monoclinic HfO2(010) between Pt(111) electrodes, Hf atom (bonded to 6 O at 1.99 to 2.28 Å; 3.2 Å into the monoclinic HfO2(010) from the electrode's outer plane) in a stack by PBEsol ΔSCF on r2SCAN geometries (remark: atoms' shifts narrowly missed their lab check; one small model of the interface; the oxide's binding energies are probably too high) -> Hf 4f binding energy relative to gas-phase HfF4 (solid referenced to the Fermi level, gas to the vacuum level) -9.61 eV
orthorhombic-phase Hf0.5Zr0.5O2 with TiN(111) top and bottom electrodes, Hf atom (bonded to 5 O at 1.99 to 2.63 Å and 2 Ti at 2.94 to 3.65 Å; 2.8 Å into the orthorhombic Hf0.5Zr0.5O2 from the electrode's outer plane that the polarization points away from) in a stack by r2SCAN ΔSCF (remark: atoms' shifts narrowly missed their lab check; one small model of the interface; the stack's own moments are left out; a final state screened by an electron from the metal, up to 1 eV under the poorly screened one; the oxide's binding energies are probably too high) -> Hf 4f binding energy relative to gas-phase HfF4 (solid referenced to the Fermi level, gas to the vacuum level) -8.93 eV
amorphous HfO2 between TiN(001) electrodes, Hf atom (bonded to 7 O at 2.07 to 2.38 Å and 1 N at 2.61 Å; 2.7 Å into the amorphous HfO2 from the electrode's outer plane) in a stack by LAK ΔSCF on r2SCAN geometries (remark: atoms' shifts narrowly missed their lab check; one small model of the interface; the stack has a lower, rebuilt form; a final state screened by an electron from the metal, up to 1 eV under the poorly screened one; the oxide's binding energies are probably too high) -> Hf 4f binding energy relative to gas-phase HfF4 (solid referenced to the Fermi level, gas to the vacuum level) -7.81 eV
orthorhombic Hf0.5Zr0.5O2 capacitor with W(001) electrodes, Hf atom (bonded to 6 O at 2.07 to 2.25 Å; 2.6 Å into the orthorhombic Hf0.5Zr0.5O2 from the electrode's outer plane that the polarization points towards) in a stack by PBEsol ΔSCF on r2SCAN geometries (remark: atoms' shifts narrowly missed their lab check; one small model of the interface; a final state screened by an electron from the metal, up to 1 eV under the poorly screened one; the oxide's binding energies are probably too high) -> Hf 4f binding energy relative to gas-phase HfF4 (solid referenced to the Fermi level, gas to the vacuum level) -8.81 eV
pair of (001) TiN electrodes separated by amorphous HfO2 and amorphous SiO2 (stack enriched in O by 1.7 atoms/nm²), Hf atom (bonded to 7 O at 2.04 to 2.57 Å; 2.9 Å into the amorphous HfO2 from the electrode's outer plane) in a stack by r2SCAN ΔSCF (remark: atoms' shifts narrowly missed their lab check; one small model of the interface; a final state screened by an electron from the metal, up to 1 eV under the poorly screened one; the oxide's binding energies are probably too high) -> Hf 4f binding energy relative to gas-phase HfF4 (solid referenced to the Fermi level, gas to the vacuum level) -7.98 eV
monoclinic HfO2(010) between Mo(110) electrodes, Hf atom (bonded to 4 O at 2.02 to 2.12 Å and 2 Mo at 2.96 to 3.32 Å; 2.6 Å into the monoclinic HfO2(010) from the electrode's outer plane) in a stack by PBEsol ΔSCF on r2SCAN geometries (remark: atoms' shifts narrowly missed their lab check; one small model of the interface; a final state screened by an electron from the metal, up to 1 eV under the poorly screened one; the oxide's binding energies are probably too high) -> Hf 4f binding energy relative to gas-phase HfF4 (solid referenced to the Fermi level, gas to the vacuum level) -9.31 eV
amorphous La2O3 on amorphous HfO2, mean line of the regular Hf atoms inside the amorphous HfO2 in a stack by HSE06 ΔSCF (remark: one small model of the interface) -> E_B(Hf 4f, solid, from a-La2O3 VBM) − E_B(Hf 4f, HfF4 gas, from E_vac) -10.93 eV
TaN(001)/m-HfO2(001)/TaN(001) MIM structure, Hf atom (bonded to 5 O at 2.02 to 2.25 Å and 1 N at 2.20 Å; 2.4 Å into the monoclinic HfO2(001) from the electrode's outer plane) in a stack by PBEsol ΔSCF on r2SCAN geometries (remark: atoms' shifts narrowly missed their lab check; one small model of the interface; the stack has a lower, rebuilt form; a final state screened by an electron from the metal, up to 1 eV under the poorly screened one; the oxide's binding energies are probably too high) -> Hf 4f binding energy relative to gas-phase HfF4 (solid referenced to the Fermi level, gas to the vacuum level) -8.44 eV
amorphous HfO2 sandwiched between two Ru(0001) electrodes, Hf atom (bonded to 6 O at 2.01 to 2.23 Å; 3.1 Å into the amorphous HfO2 from the electrode's outer plane) in a stack by r2SCAN ΔSCF (remark: atoms' shifts narrowly missed their lab check; one small model of the interface; the stack has a lower, rebuilt form; the oxide's binding energies are probably too high) -> Hf 4f binding energy relative to gas-phase HfF4 (solid referenced to the Fermi level, gas to the vacuum level) -9.02 eV
TaC(001)/m-HfO2(001)/TaC(001) MIM structure, Hf atom (bonded to 6 O at 2.02 to 2.24 Å and 1 C at 2.74 Å; 2.8 Å into the monoclinic HfO2(001) from the electrode's outer plane) in a stack by r2SCAN ΔSCF (remark: atoms' shifts narrowly missed their lab check; one small model of the interface; a final state screened by an electron from the metal, up to 1 eV under the poorly screened one; the oxide's binding energies are probably too high) -> Hf 4f binding energy relative to gas-phase HfF4 (solid referenced to the Fermi level, gas to the vacuum level) -8.27 eV
amorphous HfO2 between W(110) electrodes with 6.2 more O per nm², Hf atom (bonded to 6 O at 2.01 to 2.16 Å; 3.4 Å into the amorphous HfO2 from the electrode's outer plane) in a stack by r2SCAN ΔSCF (remark: atoms' shifts narrowly missed their lab check; one small model of the interface; the stack has a lower, rebuilt form; a final state screened by an electron from the metal, up to 1 eV under the poorly screened one; the oxide's binding energies are probably too high) -> Hf 4f binding energy relative to gas-phase HfF4 (solid referenced to the Fermi level, gas to the vacuum level) -8.32 eV
GaN(0001)–HfO2 interface structure, mean line of the regular Hf atoms inside the amorphous HfO2 in a stack by r2SCAN ΔSCF on HSE06 geometries (remark: one small model of the interface) -> Hf 4f ΔBE, solid (vs. GaN VBM) minus HfF4 gas (vs. vacuum level) -10.08 eV